First-principles data

* α-Al2O3, complex of silicon substituting for aluminum and chlorine substituting for oxygen, q = -1, S = 1/2, approximately C1 symmetry: PBEsol on HSE06 geometries summed spin population Σρ(Al) 0.09 electrons, summed spin population Σρ(Cl) 0.07 electrons, summed spin population Σρ(O) 0.32 electrons, summed spin population Σρ(Si) 0.52 electrons